| formula | system | functional | remark | result |
|---|---|---|---|---|
| methylated amorphous SiO2 (a model of SiOCH), with 2.8 Si-CH3 and 1.4 OH per nm² | imidazole adsorbed, 1.45 nm² cell | r²SCAN+rVV10 | one patch of a glass that a learned potential made; the slab may have a lower form | Δμz of the cell on adsorption, with z along the outward normal and positive meaning positive end outward -0.03 e Å; vibrational zero-point term in the adsorption energy 0.06 eV; harmonic-limit adsorption entropy at 250 °C, 1 bar -178 J/(mol K) |
| the reaction OH* → H* + O* on Ru(10-11) | - | harmonic transition-state theory on rev-vdW-DF2 | this method missed its lab check on barriers | log10 of the rate constant of the forward reaction in s⁻¹ at 200 °C 6.9; log10 of the rate constant of the forward reaction in s⁻¹ at 300 °C 7.9; log10 of the rate constant of the forward reaction in s⁻¹ at 400 °C 8.7; log10 kb (s⁻¹ per site, unit coverages) at 300 °C 2.1 |
| InGaZnO4 (amorphous, quench rate = 3 K/ps) | O atom (neighbours Ga at 1.91 Å (which has 5 O), In at 2.07 Å (5 O), In at 2.12 Å (5 O); 2.42 Å from the defect) at an O vacancy (charge +2; the missing O was bonded to 3 In and 1 Zn; nearest metals In at 2.2 Å, In at 2.3 Å, In at 2.6 Å, Zn at 2.7 Å and Ga at 3.1 Å) | r2SCAN meta-GGA | not checked against measurements; a learned potential made the glass; without the cell's charged background, about 0.2 eV higher per unit of positive charge; with the core hole its sign may differ | initial-state ΔBE(O 1s) vs. the O mean in the defect-free film 0.21 eV; initial-state oxygen 1s core-electron binding energy minus that of the same atom without the defect 0.82 eV |
| 3C-silicon carbide | substitutional lead impurity at the carbon site (Pb_{C}), neutral, 1e20 defects/cm³, 300 K, relaxation-time approximation | r²SCAN + T-matrix and Boltzmann transport | this method missed its lab check | phonon frequency f_50 at 50% of the accumulated κph 5.8 THz; phonon mean free path (MFP) at which cumulative κ reaches 50% of the total 110 nm |